Computed values

At the hybrid DFT (HSE06) level, the (010) surface of Sr2P4O12·6H2O (space group P-1) (ending in 2 H over H and O, from the bulk band edges) shows an ionization potential (IP) of 7.99 eV.
According to DFT (r2SCAN), the tetragonal O₁₂Sr₄Ti₃Zr(001) surface (space group P4/mmm, #123) (SrO-terminated, with TiO₂, SrO, TiO₂, SrO and ZrO₂ beneath and, on the other side, TiO₂-terminated, with SrO and ZrO₂ beneath) has a γ_avg of 1.23 J m-2, a filled surface-state position with respect to the VB maximum of 0.66 eV, an E_CBM − ESS (lowest unoccupied surface state) of 0.26 eV and a mean surface stress (fxx + fyy)/2 (tension positive) of 1.7 N/m.
At the DFT (r2SCAN) level, the (010) surface of CaLa3O4Se3 (space group Amm2) (ending in CaLa3O4Se3 over CaLa3O4Se3) shows a surface energy per unit area of 0.80 J m-2.
At the r2SCAN+rVV10 level, the (001) surface of Pb9O4Br10 (space group P4/n) (ending in Br (out of 5 Br) over half a plane of Br, 4 Br (out of 5 Br) and 4 Pb) shows a filled surface-state position with respect to the VB maximum of 0.11 eV and a half the trace of the surface stress tensor (tensile positive) of 0.2 N/m.
At the r2SCAN with HSE06 band edges level, a vanadium dopant on a Cu site in monoclinic Al₂Cu₂S₃Te (space group C2, #5) (in the growth that favours it most) shows a defect formation energy E^f for a mid-gap Fermi level of 1.30 eV.
According to hybrid DFT (HSE06), a Cl dopant on a S site (Cl_S) in monoclinic germanium(II) sulfide (space group P2₁/m, #11) (remark: The perfect crystal gains by a distortion that a defect or a carrier set off in another calculation, so it is probably unstable at 0 K, and these numbers are for the undistorted form) has a transition level ε(+/0) measured from the VBM of 0.47 eV and a transition level ε(+/0) measured down from the CBM of 0.00 eV.
At the r2SCAN+rVV10 with HSE06 band edges level, a vanadium dopant on a Sn site in monoclinic AsCd₂P₃Sn₂ (space group C2, #5) (in the growth that favours it most) shows a defect formation energy E^f for a mid-gap Fermi level of 1.54 eV.
At the hybrid DFT (HSE06) level, a Cr dopant on a vanadium site (Cr_V) in triclinic aluminium orthovanadate (space group P1̄, #2) (site 2i at 0.48 0.2 0.38) shows a transition level ε(+/0) measured from the VBM of 2.04 eV, a transition level ε(+/0) measured down from the CBM of 2.67 eV, a transition level ε(0/-) measured from the VBM of 3.13 eV and a transition level ε(0/-) measured down from the CBM of 1.58 eV.
At the r2SCAN+rVV10 level, In7AlP8 (space group F-43m) shows a closest Al–P contact distance of 2.41 Å and a closest In–P contact distance of 2.52 Å.
According to r2SCAN+rVV10, the (100) surface of MgZnSe2 (space group Pmn21) (ending in MgZnSe2 over MgZnSe2) has a computed surface gap of 2.49 eV.
According to DFT (r2SCAN), tetragonal Mo₂Ni₉Zn (space group P4/mmm, #123) has a closest Mo–Ni contact distance of 2.49 Å, a shortest Ni–Ni bond length of 2.52 Å and a closest Ni–Zn contact distance of 2.52 Å.
At the hybrid DFT (HSE06) level, C on O's site next to a vacancy of O in monoclinic HfO2 (space group P21/c) shows a metastable transition level ε(2+/+) measured from the VBM of 2.41 eV, a metastable transition level ε(2+/+) measured down from the CBM of 3.28 eV, a metastable transition level ε(+/0) measured from the VBM of 2.29 eV and a metastable transition level ε(+/0) measured down from the CBM of 3.40 eV.
According to r2SCAN+rVV10, the rhombohedral DyTe₂Tl(0001) surface (space group R3̄m, #166) (terminated by a half layer of Tl, with Te beneath, from the bulk band edges) (remark: 4f levels left out) has a conduction band minimum below the vacuum level of 2.60 eV.
At the r2SCAN with HSE06 band edges level, a Tb dopant on a Sr site (Tb_Sr) in orthorhombic strontium orthogermanate (space group Fddd, #70) (in the growth that favours it most) shows an E_f(q = +1, EF = E_VBM) of -2.99 eV and an E_f(q = -1, EF = E_VBM) of 6.61 eV.
At the r2SCAN with HSE06 band edges level, Ti vacancy in TiSnO4 (space group Cm) (site 2a at 0 0 0) shows a transition level ε(3-/4-) measured from the VBM of 1.44 eV and a transition level ε(3-/4-) measured down from the CBM of 2.23 eV.
At the DFT (r2SCAN) level, the (010) surface of Na2Zn(OH)4 (space group P21/c) (ending in H over O, OH2, Na and OH, from the bulk band edges) shows an ionization potential (IP) of 5.83 eV.
According to r2SCAN with HSE06 band edges, Cl on O's site in TeO2 (space group Fdd2) (in the growth that favours it most) has an E_f(q = +1, EF = E_VBM) of -0.70 eV, an E_f(q = 0, EF = E_VBM) of 2.14 eV and an E_f(q = -1, EF = E_VBM) of 5.13 eV.
According to hybrid DFT (HSE06), La on Ca's site in orthorhombic Ca2Si (space group Pnma) (site 4c at 0.02 0.25 0.18) (remark: further charges may be stable) has a transition level ε(+/0) measured from the VBM of 0.71 eV and a transition level ε(+/0) measured down from the CBM of 0.00 eV.
At the DFT (r2SCAN) level, the (101) surface of La2Sc2O5 (space group Imma) (ending in 2 O over Sc4O3) shows a workfunction of 1.84 eV.
At the r2SCAN with HSE06 band edges level, a native O interstitial (Oᵢ) in monoclinic dirubidium tungstate (space group C2/m, #12) (in the growth that favours it most) shows a defect formation energy E^f for a mid-gap Fermi level of 1.92 eV.
According to DFT (r2SCAN), the monoclinic GaLa₂Rh(001) surface (space group P2₁/m, #11) (La-terminated, with Ga beneath) has a surface energy per unit area of 0.90 J m-2.
At the DFT (r2SCAN) level, the triclinic BaRe₂O₈·H₂O(010) surface (space group P1̄, #2) (terminated by a half layer of O₂H₄, with O beneath) shows an outward relaxation of surface O atoms relative to the slab center of 0.38 Å.
According to r2SCAN+rVV10, the orthorhombic La₅P₄Se(011) surface (space group Immm, #71) (La-terminated, with P, La, P, La, P, La and P beneath) has a workfunction of 2.59 eV.
At the hybrid DFT (HSE06) level, a Cl dopant on an O site (Cl_O) in monoclinic N₂O₃Ti₃ (space group Cm, #8) (site 2a at 0.91 0 0.56) shows a transition level ε(+/0) measured from the VBM of 2.96 eV and a transition level ε(+/0) measured down from the CBM of 0.01 eV.